Computed values

We ran r2SCAN-D4/SMD//B3LYP-D4 on the aqueous cleavage of the Si-N bond of Si(OH)3-NHSi(OH)3 (a cluster model of silicon nitride) by H2F3⁻ (3 further explicit waters, etchant at 1 mol/L, associative path) (remark: this method missed its lab check) and found that its Gibbs energy change ΔG for forming the prereaction complex from the separated reactants at 25 °C is -12.1 kJ mol⁻¹, its ΔG at 25 °C from the separated reactants to the first transition state (Si–F bond formation with hydrogen transfer) is 25.5 kJ mol⁻¹, its G_rel of the intermediate (adduct, 25 °C, separated reactants as reference) is -31.6 kJ mol⁻¹, its G_rel of transition state 2 (H transfer and Si–N bond rupture, 25 °C, zero at the isolated reactants) is -13.7 kJ mol⁻¹ and its relative Gibbs energy of the post-reaction complex (25 °C, separated reactants as zero) is -73.7 kJ mol⁻¹.

When the cleavage of the Si–Si bond in the Si cluster model SiH2(SiH3)-SiH3 by HF in water (reactants plus 4 explicit H2O, etchant conc. 1 M, direct non-adduct route) is calculated with DLPNO-CCSD(T)/CBS//B3LYP-D4 plus ωB97M-V/SMD solvation (remark: this method missed its lab check), the Gibbs energy change ΔG for forming the prereaction complex from the separated reactants at 25 °C is 33.7 kJ mol⁻¹, the activation free energy with respect to the isolated reactants at 25 °C (Si–Si scission with Si–F formation and 3 H transfers) is 122.0 kJ mol⁻¹ and the relative Gibbs energy of the post-reaction complex (25 °C, separated reactants as zero) is -38.5 kJ mol⁻¹.

We ran r2SCAN-D4/SMD//B3LYP-D4 on the aqueous cleavage of the Si-N bond of Si(OSi(OH)3)(OH)2-NHSiH3 (a cluster model of nitride with silica on it) by H3PO4 with H3O⁺ (3 more waters included explicitly, 1 mol dm⁻³ etchant with its components already associated, proceeds associatively) (remark: this method missed its lab check) and found that its Gibbs energy change ΔG for forming the prereaction complex from the separated reactants at 25 °C is 8.7 kJ mol⁻¹, its free energy of the Si–O bond-forming transition state TS1 relative to the isolated reactants at 25 °C is 19.2 kJ mol⁻¹, its G_rel of the intermediate (adduct, 25 °C, separated reactants as reference) is -4.8 kJ mol⁻¹, its ΔG(isolated reactants → transition state 2) for cleavage of the Si–N bond at 25 °C is 8.8 kJ mol⁻¹ and its relative Gibbs energy of the post-reaction complex (25 °C, separated reactants as zero) is -53.5 kJ mol⁻¹.

When Si-O bond breaking by HF2⁻(aq) in SiO2 modeled as a Si(OH)2F-OSiH3 cluster (2 additional explicit H₂O, etchant at 1 mol L⁻¹, associative reaction path) is calculated with ωB97M-V/SMD//B3LYP-D4 (remark: this method missed its lab check), the Gibbs energy change ΔG for forming the prereaction complex from the separated reactants at 25 °C is 5.3 kJ mol⁻¹, the free energy of the Si–F bond-forming transition state TS1 relative to the isolated reactants at 25 °C is 19.6 kJ mol⁻¹, the Gibbs free energy at 25 °C of adduct intermediate Int1 referenced to the infinitely separated reactants is 8.0 kJ mol⁻¹, the G(INT2, adduct) − G(separated reactants) at 25 °C is 26.0 kJ mol⁻¹ and the relative Gibbs energy of the post-reaction complex (25 °C, separated reactants as zero) is -6.7 kJ mol⁻¹.

When the aqueous cleavage of the Si-Si bond of Si(OH)3-SiH2CH3 (a cluster model of carbon-doped silicon) by F⁻ (3 additional explicit H₂O, etchant at 1 mol L⁻¹, associative reaction path) is calculated with ωB97M-V/C-PCM//B3LYP-D4 (remark: this method missed its lab check), the Gibbs energy change ΔG for forming the prereaction complex from the separated reactants at 25 °C is 8.1 kJ mol⁻¹, the free energy of the Si–F bond-forming transition state TS1 relative to the isolated reactants at 25 °C is 40.1 kJ mol⁻¹, the Gibbs free energy at 25 °C of adduct intermediate Int1 referenced to the infinitely separated reactants is 26.6 kJ mol⁻¹, the free energy of the second transition state (Si–Si bond breaking) with respect to the isolated reactants at 25 °C is 64.6 kJ mol⁻¹, the Gibbs free energy change at 25 °C from the separated reactants to the second intermediate, with the bond broken and a new group bonded to the central atom is 39.6 kJ mol⁻¹ and the relative Gibbs energy of the post-reaction complex (25 °C, separated reactants as zero) is -91.0 kJ mol⁻¹.

We ran LC-ωPBE-D3(BJ)/SMD//B3LYP-D4 on the wet-etch step in which HF in water breaks the Mo-O bond of the MoO3 cluster model MoO2(OH)-OMoO2OH (extra explicit waters: 3, etchant: 1 M, path: new group binds to the metal first) (remark: this method missed its lab check; includes the metal's uptake of water; the metal may hold too few waters; forms with a further bridge, which can be much lower, were left out) and found that its Gibbs energy change ΔG for forming the prereaction complex from the separated reactants at 25 °C is 15.0 kJ mol⁻¹, its ΔG at 25 °C from the separated reactants to the first transition state (Mo–F bond formation with hydrogen transfer) is 33.0 kJ mol⁻¹, its G_rel of transition state 2 (H transfer and Mo–O bond rupture, 25 °C, zero at the isolated reactants) is 15.1 kJ mol⁻¹ and its relative Gibbs energy of the post-reaction complex (25 °C, separated reactants as zero) is 5.3 kJ mol⁻¹.

When the H3PO4-assisted Si(OH)3-NHSiF3 + H2O reaction (aqueous Si–N cleavage, silicon nitride cluster model) (3 additional explicit H₂O, etchant at 1 mol L⁻¹, associative reaction path) is calculated with r2SCAN-D4/SMD//B3LYP-D4 (remark: this method missed its lab check), the Gibbs energy change ΔG for forming the prereaction complex from the separated reactants at 25 °C is 7.8 kJ mol⁻¹, the ΔG at 25 °C from the separated reactants to the first transition state (Si–O bond formation with hydrogen transfer) is 64.4 kJ mol⁻¹, the Gibbs free energy at 25 °C of adduct intermediate Int1 referenced to the infinitely separated reactants is 49.5 kJ mol⁻¹, the G(INT2, adduct) − G(separated reactants) at 25 °C is 39.4 kJ mol⁻¹ and the relative Gibbs energy of the post-reaction complex (25 °C, separated reactants as zero) is -13.2 kJ mol⁻¹.

When Ti–O bond cleavage in Ti(OH)3-OTi(OH)3 (a cluster model of TiO2) by F⁻ in aqueous solution (1 further explicit water, 1 mol/L etchant, metal-first pathway (the new group binds the metal first)) is calculated with ωB97M-V/SMD//B3LYP-D4 (remark: this method missed its lab check; includes the metal's uptake of water; the metal may hold too few waters; with so few waters the separated reactants lie too high, so the etchant seems too reactive; forms with a further bridge, which can be much lower, were left out), the Gibbs energy change ΔG for forming the prereaction complex from the separated reactants at 25 °C is -30.6 kJ mol⁻¹, the free energy of the Ti–F bond-forming transition state TS1 relative to the isolated reactants at 25 °C is -13.0 kJ mol⁻¹, the Gibbs free energy change from the separated reactants to the bond-intact intermediate bearing a new non-water ligand on the metal center at 25 °C is -50.7 kJ mol⁻¹, the ΔG(isolated reactants → transition state 2) for cleavage of the Ti–O bond at 25 °C is -9.0 kJ mol⁻¹ and the relative Gibbs energy of the post-reaction complex (25 °C, separated reactants as zero) is -20.9 kJ mol⁻¹.

When the aqueous cleavage of the Zr-O bond of Zr(OH)3-OZr(OH)3 (a cluster model of ZrO2) by HO2⁻ (keeping its O-O bond) (3 further explicit waters, etchant at 1 mol/L, a path on which the metal first binds the new group) is calculated with LC-ωPBE-D3(BJ)/SMD//B3LYP-D4 (remark: this method missed its lab check; includes the metal's uptake of water; the metal may hold too few waters; forms with a further bridge, which can be much lower, were left out), the Gibbs energy change ΔG for forming the prereaction complex from the separated reactants at 25 °C is -85.7 kJ mol⁻¹, the free energy of the Zr–O bond-forming transition state TS1 relative to the isolated reactants at 25 °C is -73.5 kJ mol⁻¹, the Gibbs free energy at 25 °C of intermediate Int1 (after the metal binds a new ligand other than water, before bond cleavage) referenced to the infinitely separated reactants is -114.6 kJ mol⁻¹, the relative free energy of the bond-intact second intermediate bearing a new non-aqua ligand on the metal (25 °C, sum of isolated reactants set to zero) is -118.7 kJ mol⁻¹, the free energy of the third activated complex (H transfer) relative to the sum of the individual reactant free energies at 25 °C is -84.1 kJ mol⁻¹ and the Gibbs free energy of the third intermediate (bond intact, new non-water ligand on the metal) relative to the separated reactants at 25 °C is -132.4 kJ mol⁻¹.

We ran PBE0-D3(BJ)/SMD//B3LYP-D4 on Si–N bond scission by N(CH3)4⁺/OH⁻ in water for the Si(NHSiH3)(NH2)2-NH2 cluster model of silicon nitride (3 more waters included explicitly, 1 mol dm⁻³ etchant with its components already associated, proceeds associatively) (remark: this method missed its lab check) and found that its Gibbs energy change ΔG for forming the prereaction complex from the separated reactants at 25 °C is 13.9 kJ mol⁻¹, its free energy of the Si–O bond-forming transition state TS1 relative to the isolated reactants at 25 °C is 67.5 kJ mol⁻¹, its Gibbs free energy at 25 °C of adduct intermediate Int1 referenced to the infinitely separated reactants is 33.8 kJ mol⁻¹, its G(INT2, adduct) − G(separated reactants) at 25 °C is 13.9 kJ mol⁻¹, its ΔG(separated reactants → adduct IM3) at 25 °C is 19.0 kJ mol⁻¹ and its relative Gibbs energy of the post-reaction complex (25 °C, separated reactants as zero) is -46.1 kJ mol⁻¹.

We ran LC-ωPBE-D3(BJ)/SMD//B3LYP-D4 on the aqueous cleavage of the Ge-Si bond of GeH(OH)2-SiH3 (a cluster model of SiGe) by HF with H3O⁺ (3 further explicit waters, etchant at 1 mol/L, its parts already together, associative path) (remark: this method missed its lab check) and found that its Gibbs energy change ΔG for forming the prereaction complex from the separated reactants at 25 °C is 10.4 kJ mol⁻¹, its ΔG‡(TS1) relative to separated reactants (Ge–F formation + 2 H transfers, 25 °C) is 35.9 kJ mol⁻¹, its G_rel of the intermediate (adduct, 25 °C, separated reactants as reference) is 7.8 kJ mol⁻¹, its Gibbs free energy of TS2 (Ge–Si bond cleavage with 4 H transfers) relative to the separated reactants at 25 °C is 184.9 kJ mol⁻¹ and its relative Gibbs energy of the post-reaction complex (25 °C, separated reactants as zero) is -8.0 kJ mol⁻¹.

When the aqueous cleavage of the Si-O bond of Si(OH)2F-OSiH3 (a cluster model of SiO2) by OH⁻ (6 further explicit waters, etchant at 1 mol/L, associative path) is calculated with ωB97M-V/C-PCM//B3LYP-D4 (remark: this method missed its lab check), the Gibbs energy change ΔG for forming the prereaction complex from the separated reactants at 25 °C is -32.2 kJ mol⁻¹, the free energy of the Si–O bond-forming transition state TS1 relative to the isolated reactants at 25 °C is 16.3 kJ mol⁻¹, the Gibbs free energy at 25 °C of adduct intermediate Int1 referenced to the infinitely separated reactants is 15.9 kJ mol⁻¹, the G(INT2, adduct) − G(separated reactants) at 25 °C is 23.3 kJ mol⁻¹, the ΔG(separated reactants → adduct IM3) at 25 °C is -32.9 kJ mol⁻¹ and the relative Gibbs energy of TS4 (Si-O bond breaking, 25 °C, separated reactants set to zero) is 12.2 kJ mol⁻¹.

We ran r2SCAN-D4/SMD//B3LYP-D4 on the aqueous cleavage of the Si-Si bond of SiH(OSiH3)(SiH3)-SiH3 (a cluster model of silicon's native oxide) by HF2⁻ with NH4⁺ (3 more waters included explicitly, 1 mol dm⁻³ etchant with its components already associated, proceeds associatively) (remark: this method missed its lab check) and found that its Gibbs energy change ΔG for forming the prereaction complex from the separated reactants at 25 °C is 32.7 kJ mol⁻¹, its ΔG‡(TS1) relative to separated reactants (Si–F formation + 2 H transfers, 25 °C) is 43.0 kJ mol⁻¹, its Gibbs free energy at 25 °C of adduct intermediate Int1 referenced to the infinitely separated reactants is 38.7 kJ mol⁻¹, its free energy of the second transition state (Si–Si bond breaking) with respect to the isolated reactants at 25 °C is 82.9 kJ mol⁻¹, its Gibbs free energy change at 25 °C from the separated reactants to the second intermediate, with the bond broken and a new group bonded to the central atom is 71.3 kJ mol⁻¹ and its TS3 free energy relative to infinitely separated reactants (Si–F bond-forming step with 3 H transfers, T = 25 °C) is 68.4 kJ mol⁻¹.

We ran ωB97M-V/C-PCM//B3LYP-D4 on the Si–O cleavage reaction Si(CH3)(OH)2–OSi(OH)3 + HF + H3PO4 in water (cluster model of low-k OSG) (3 more waters included explicitly, 1 mol dm⁻³ etchant with its components already associated, proceeds associatively) (remark: this method missed its lab check) and found that its Gibbs energy change ΔG for forming the prereaction complex from the separated reactants at 25 °C is 22.9 kJ mol⁻¹, its ΔG at 25 °C from the separated reactants to the first transition state (Si–F bond formation with hydrogen transfer) is 72.6 kJ mol⁻¹, its G_rel of the intermediate (adduct, 25 °C, separated reactants as reference) is 58.6 kJ mol⁻¹ and its relative Gibbs energy of the post-reaction complex (25 °C, separated reactants as zero) is 15.2 kJ mol⁻¹.

We ran PBE0-D3(BJ)/SMD//B3LYP-D4 on the aqueous oxidation of the Si-Sb bond of SiH2(OH)-SbH2 (a cluster model of antimony-doped silicon) by H2O2 with NH3 (3 extra waters included explicitly, relative to the preassociated etchant at 1 M, multistep oxidation path) (remark: this method missed its lab check) and found that its Gibbs energy change ΔG for forming the prereaction complex from the separated reactants at 25 °C is 14.8 kJ mol⁻¹, its free energy of the Si–O bond-forming transition state TS1 relative to the isolated reactants at 25 °C is 52.3 kJ mol⁻¹, its Gibbs free energy at 25 °C of adduct intermediate Int1 referenced to the infinitely separated reactants is 29.9 kJ mol⁻¹, its Gibbs free energy change at 25 °C from the separated reactants to the second intermediate, with the bond broken and a new group bonded to the central atom is 19.0 kJ mol⁻¹, its Gibbs energy of the third transition state relative to the separated reactants (Sb-O forms, O-O breaks and H transfer, 25 °C) is 36.5 kJ/mol and its relative Gibbs energy of the post-reaction complex (25 °C, separated reactants as zero) is -396.4 kJ mol⁻¹.

When the wet-etch step in which HF in water breaks the Cd-Se bond of the CdSe cluster model Cd(OH)(H2O)2-SeH (extra explicit waters: 3, etchant: 1 M, path: new group binds to the metal first) is calculated with r2SCAN-D4/SMD//B3LYP-D4 (remark: this method missed its lab check; includes the metal's uptake of water; the metal may hold too few waters), the Gibbs energy change ΔG for forming the prereaction complex from the separated reactants at 25 °C is -47.2 kJ mol⁻¹, the free energy of the Cd–F bond-forming transition state TS1 relative to the isolated reactants at 25 °C is -36.3 kJ mol⁻¹, the Gibbs free energy change from the separated reactants to the bond-intact intermediate bearing a new non-water ligand on the metal center at 25 °C is -47.1 kJ mol⁻¹, the ΔG(TS2) relative to separated reactants at 25 °C, Cd–O forms and Cd–Se breaks is 15.2 kJ mol⁻¹ and the relative Gibbs energy of the post-reaction complex (25 °C, separated reactants as zero) is 3.1 kJ mol⁻¹.

We ran ωB97M-V/SMD//B3LYP-D4 on the breaking of the germanium–germanium bond in Ge(OH)3-GeH3 (a molecular model of germanium) by the OH⁻ anion with the N(CH3)4⁺ cation in water (3 more waters included explicitly, 1 mol dm⁻³ etchant with its components already associated, proceeds associatively) (remark: this method missed its lab check) and found that its Gibbs energy change ΔG for forming the prereaction complex from the separated reactants at 25 °C is 6.5 kJ mol⁻¹, its free energy of the Ge–O bond-forming transition state TS1 relative to the isolated reactants at 25 °C is 29.4 kJ mol⁻¹, its Gibbs free energy at 25 °C of adduct intermediate Int1 referenced to the infinitely separated reactants is 9.3 kJ mol⁻¹, its free energy of the second transition state (Ge–Ge bond breaking) with respect to the isolated reactants at 25 °C is 52.0 kJ mol⁻¹, its Gibbs free energy change at 25 °C from the separated reactants to the second intermediate, with the bond broken and a new group bonded to the central atom is 48.0 kJ mol⁻¹ and its free energy of the third activated complex (H transfer) relative to the sum of the individual reactant free energies at 25 °C is 69.2 kJ mol⁻¹.

When Si–O bond breaking by H2O in aqueous solution for Si(CH2NH2)(OH)2–OSiH3, a cluster model of a low-k dielectric film or silane monolayer (associative pathway in pure water, 3 extra explicit H2O) is calculated with LC-ωPBE-D3(BJ)/SMD//B3LYP-D4 (remark: this method missed its lab check), the Gibbs energy change ΔG for forming the prereaction complex from the separated reactants at 25 °C is -4.4 kJ mol⁻¹, the ΔG at 25 °C from the separated reactants to the first transition state (Si–O bond formation with hydrogen transfer) is 49.3 kJ mol⁻¹, the G_rel of the intermediate (adduct, 25 °C, separated reactants as reference) is 11.9 kJ mol⁻¹, the ΔG(isolated reactants → transition state 2) for cleavage of the Si–O bond at 25 °C is 38.9 kJ mol⁻¹ and the relative Gibbs energy of the post-reaction complex (25 °C, separated reactants as zero) is 1.6 kJ mol⁻¹.

We ran DLPNO-CCSD(T)/CBS//B3LYP-D4 plus ωB97M-V/SMD solvation on the wet-etch step in which HF in water breaks the Si-O bond of the SiO2 cluster model SiF3-OSiH3 (2 additional explicit H₂O, etchant at 1 mol L⁻¹, associative reaction path) (remark: this method missed its lab check) and found that its Gibbs energy change ΔG for forming the prereaction complex from the separated reactants at 25 °C is 27.8 kJ mol⁻¹, its ΔG at 25 °C from the separated reactants to the first transition state (Si–F bond formation with hydrogen transfer) is 42.1 kJ mol⁻¹, its Gibbs free energy at 25 °C of adduct intermediate Int1 referenced to the infinitely separated reactants is 22.8 kJ mol⁻¹, its relative Gibbs energy of TS2 (Si-O formation and H transfer, 25 °C, separated reactants = 0) is 58.5 kJ mol⁻¹, its G(INT2, adduct) − G(separated reactants) at 25 °C is 16.5 kJ mol⁻¹ and its G_rel of the 3rd TS (Si-O bond-breaking step, T = 25 °C, zero at isolated reactants) is 42.6 kJ mol⁻¹.

We ran r2SCAN-D4/SMD//B3LYP-D4 on the aqueous oxidation of the Si-Si bond of SiF3-SiH2BH3⁻ (a cluster model of boron-doped silicon) by HO2⁻ (3 further explicit waters, etchant at 1 mol/L, multistep oxidation) (remark: this method missed its lab check; continuum solvation is poor at so high a charge) and found that its Gibbs energy change ΔG for forming the prereaction complex from the separated reactants at 25 °C is 21.5 kJ mol⁻¹, its G_rel of the intermediate (adduct, 25 °C, separated reactants as reference) is -22.1 kJ mol⁻¹, its free energy of the second transition state (Si–O bond forming, Si–Si and O–O bonds breaking, hydrogen transfer) with respect to the isolated reactants at 25 °C is -21.2 kJ mol⁻¹ and its relative Gibbs energy of the post-reaction complex (25 °C, separated reactants as zero) is -563.3 kJ mol⁻¹.

When the aqueous cleavage of the Zn-O bond of Zn(OH)(H2O)2-OZn(OH)(H2O)2 (a cluster model of an oxide of In, Ga, Zn or Sn, such as IGZO or ITO) by HO2⁻ (keeping its O-O bond) (3 further explicit waters, etchant at 1 mol/L, a path on which the metal first binds the new group) is calculated with ωB97M-V/C-PCM//B3LYP-D4 (remark: this method missed its lab check; includes the metal's uptake of water; the metal may hold too few waters; forms with a further bridge, which can be much lower, were left out), the Gibbs energy change ΔG for forming the prereaction complex from the separated reactants at 25 °C is -56.6 kJ mol⁻¹.

When the wet-etch step in which H3PO4 in water breaks the Si-O bond of the SiO2 cluster model SiF3-OSiH3 (no further explicit waters, etchant at 1 mol/L, associative path) is calculated with r2SCAN-D4/SMD//B3LYP-D4 (remark: this method missed its lab check), the Gibbs energy change ΔG for forming the prereaction complex from the separated reactants at 25 °C is 21.5 kJ mol⁻¹, the free energy of the Si–O bond-forming transition state TS1 relative to the isolated reactants at 25 °C is 27.8 kJ mol⁻¹, the Gibbs free energy at 25 °C of adduct intermediate Int1 referenced to the infinitely separated reactants is 20.3 kJ mol⁻¹, the G(INT2, adduct) − G(separated reactants) at 25 °C is 42.2 kJ mol⁻¹, the G_rel of the 3rd TS (Si-O bond-breaking step, T = 25 °C, zero at isolated reactants) is 53.5 kJ mol⁻¹ and the relative Gibbs energy of the post-reaction complex (25 °C, separated reactants as zero) is 37.2 kJ mol⁻¹.

When aqueous-phase Sc–O bond scission by HF + H3O⁺ in the Sc2O3 model cluster Sc(OH)F(H2O)-OSc(OH)2(H2O) (via initial addition of the incoming ligand to the metal, 1 M etchant as a preformed complex, 3 added explicit waters) is calculated with ωB97M-V/SMD//B3LYP-D4 (remark: this method missed its lab check; includes the metal's uptake of water; the metal may hold too few waters; forms with a further bridge, which can be much lower, were left out), the Gibbs energy change ΔG for forming the prereaction complex from the separated reactants at 25 °C is -177.4 kJ mol⁻¹.

We ran ωB97M-V/SMD//B3LYP-D4 on the aqueous cleavage of the Si-Ge bond of SiH(OH)2-GeH3 (a cluster model of SiGe) by HF2⁻ with NH4⁺ (3 further explicit waters, etchant at 1 mol/L, its parts already together, associative path) (remark: this method missed its lab check) and found that its Gibbs energy change ΔG for forming the prereaction complex from the separated reactants at 25 °C is 20.5 kJ mol⁻¹, its free energy of the Si–F bond-forming transition state TS1 relative to the isolated reactants at 25 °C is 52.6 kJ mol⁻¹, its Gibbs free energy at 25 °C of adduct intermediate Int1 referenced to the infinitely separated reactants is 29.3 kJ mol⁻¹, its ΔG(isolated reactants → transition state 2) for cleavage of the Si–Ge bond at 25 °C is 46.7 kJ mol⁻¹, its Gibbs free energy change at 25 °C from the separated reactants to the second intermediate, with the bond broken and a new group bonded to the central atom is 20.6 kJ mol⁻¹ and its relative Gibbs energy of the post-reaction complex (25 °C, separated reactants as zero) is -97.2 kJ mol⁻¹.

We ran ωB97M-V/SMD//B3LYP-D4 on the wet-etch step in which HCl in water breaks the Al-N bond of the AlN cluster model Al(NH2)2(NH3)-NHAl(NH2)2(NH3) (extra explicit H2O: 3, etchant: 1 mol/L, preassociated, pathway: direct, no adduct) (remark: this method missed its lab check; includes the metal's uptake of water; the metal may hold too few waters; forms with a further bridge, which can be much lower, were left out) and found that its Gibbs energy change ΔG for forming the prereaction complex from the separated reactants at 25 °C is -318.7 kJ mol⁻¹, its Gibbs energy at 25 °C of the activated complex (forming Al···Cl, breaking Al···N) minus that of the isolated reactants is -217.6 kJ mol⁻¹ and its relative Gibbs energy of the post-reaction complex (25 °C, separated reactants as zero) is -275.7 kJ mol⁻¹.

We ran LC-ωPBE-D3(BJ)/SMD//B3LYP-D4 on the aqueous cleavage of the Si-N bond of Si(OSi(OH)3)(OH)2-NHSiH3 (a cluster model of nitride with silica on it) by OH⁻ with N(CH3)4⁺ (3 more waters included explicitly, 1 mol dm⁻³ etchant with its components already associated, proceeds associatively) (remark: this method missed its lab check) and found that its Gibbs energy change ΔG for forming the prereaction complex from the separated reactants at 25 °C is -31.9 kJ mol⁻¹, its ΔG at 25 °C from the separated reactants to the first transition state (Si–O bond formation with hydrogen transfer) is 14.5 kJ mol⁻¹, its Gibbs free energy at 25 °C of adduct intermediate Int1 referenced to the infinitely separated reactants is -4.9 kJ mol⁻¹, its relative Gibbs energy of TS2 (hydrogen transfer, 25 °C, separated reactants as zero) is 18.6 kJ mol⁻¹, its G(INT2, adduct) − G(separated reactants) at 25 °C is -3.9 kJ mol⁻¹ and its relative Gibbs energy of the post-reaction complex (25 °C, separated reactants as zero) is -58.5 kJ mol⁻¹.

We ran ωB97M-V/C-PCM//B3LYP-D4 on W-N cleavage by aqueous OH⁻ etchant on surface-oxidized W nitride (surface cluster model WO2(OH)-NHWO2OH) (hydrolytic pathway, 1 M etchant, 3 added explicit waters) (remark: this method missed its lab check; includes the metal's uptake of water; the metal may hold too few waters; forms with a further bridge, which can be much lower, were left out) and found that its Gibbs energy change ΔG for forming the prereaction complex from the separated reactants at 25 °C is -147.8 kJ mol⁻¹, its ΔG‡ (W–N cleavage, 25 °C, vs. separated reactants) is -137.2 kJ mol⁻¹ and its relative Gibbs energy of the post-reaction complex (25 °C, separated reactants as zero) is -220.6 kJ mol⁻¹.

We ran DLPNO-CCSD(T)/CBS//B3LYP-D4 plus ωB97M-V/SMD solvation on the Si–C bond-breaking reaction between H2O and the organosilicate low-k model compound Si(OH)3-CH3 in the aqueous phase (direct pathway with no adduct intermediate, in pure water, 4 extra water molecules treated explicitly) (remark: this method missed its lab check) and found that its Gibbs energy change ΔG for forming the prereaction complex from the separated reactants at 25 °C is 16.9 kJ mol⁻¹, its ΔG_TS relative to separated reactants, Si-O formation, Si-C rupture and transfer of 2 H, 25 °C is 219.0 kJ mol⁻¹ and its relative Gibbs energy of the post-reaction complex (25 °C, separated reactants as zero) is -70.8 kJ mol⁻¹.

We ran ωB97M-V/C-PCM//B3LYP-D4 on the aqueous cleavage of the Si-O bond of SiH(CH3)2-OSiH3 (a cluster model of a silylated oxide or low-k film) by F⁻ (3 further explicit waters, etchant at 1 mol/L, associative path) (remark: this method missed its lab check) and found that its Gibbs energy change ΔG for forming the prereaction complex from the separated reactants at 25 °C is 46.4 kJ mol⁻¹, its free energy of the Si–F bond-forming transition state TS1 relative to the isolated reactants at 25 °C is 60.5 kJ mol⁻¹, its G_rel of the intermediate (adduct, 25 °C, separated reactants as reference) is 50.8 kJ mol⁻¹, its ΔG(isolated reactants → transition state 2) for cleavage of the Si–O bond at 25 °C is 68.9 kJ mol⁻¹ and its relative Gibbs energy of the post-reaction complex (25 °C, separated reactants as zero) is 63.3 kJ mol⁻¹.

When the HF2⁻-induced splitting of the Si–Si linkage in Si(SiH3)3-SiH3 (a molecular model of silicon) in water with NH4⁺ present (extra explicit H2O: 3, etchant: 1 mol/L, preassociated, pathway: direct, no adduct) is calculated with LC-ωPBE-D3(BJ)/SMD//B3LYP-D4 (remark: this method missed its lab check), the Gibbs energy change ΔG for forming the prereaction complex from the separated reactants at 25 °C is 28.8 kJ mol⁻¹, the Gibbs free energy of the TS relative to separated reactants, Si-F formation with Si-Si cleavage and H transfer, at 25 °C is 153.3 kJ mol⁻¹ and the relative Gibbs energy of the post-reaction complex (25 °C, separated reactants as zero) is -12.3 kJ mol⁻¹.

We ran PBE0-D3(BJ)/SMD//B3LYP-D4 on H3PO4-mediated hydrolytic cleavage of the silicon–hydrogen bond of Si(SiH3)2(OH)-H (a molecular model of silicon) in water (3 additional explicit H₂O, etchant at 1 mol L⁻¹, associative reaction path) (remark: this method missed its lab check) and found that its Gibbs energy change ΔG for forming the prereaction complex from the separated reactants at 25 °C is 10.6 kJ mol⁻¹, its ΔG‡(TS1) relative to separated reactants (Si–O formation + 2 H transfers, 25 °C) is 92.8 kJ mol⁻¹, its Gibbs free energy at 25 °C of adduct intermediate Int1 referenced to the infinitely separated reactants is 84.0 kJ mol⁻¹, its G(INT2, adduct) − G(separated reactants) at 25 °C is 96.3 kJ mol⁻¹, its Gibbs free energy of TS3 relative to separated reactants (Si–H cleavage and H transfer, 25 °C) is 93.0 kJ mol⁻¹ and its relative Gibbs energy of the post-reaction complex (25 °C, separated reactants as zero) is -47.7 kJ mol⁻¹.

When the aqueous cleavage of the Si-O bond of Si(OH)3-OPO(OH)2 (a cluster model of phosphosilicate glass) by HF with H3PO4 (3 more waters included explicitly, 1 mol dm⁻³ etchant with its components already associated, proceeds associatively) is calculated with PBE0-D3(BJ)/SMD//B3LYP-D4 (remark: this method missed its lab check), the Gibbs energy change ΔG for forming the prereaction complex from the separated reactants at 25 °C is -15.3 kJ mol⁻¹, the ΔG‡(TS1) relative to separated reactants (Si–F formation + 2 H transfers, 25 °C) is 26.9 kJ mol⁻¹, the G_rel of the intermediate (adduct, 25 °C, separated reactants as reference) is -14.7 kJ mol⁻¹, the ΔG(isolated reactants → transition state 2) for cleavage of the Si–O bond at 25 °C is -5.4 kJ mol⁻¹ and the relative Gibbs energy of the post-reaction complex (25 °C, separated reactants as zero) is -37.0 kJ mol⁻¹.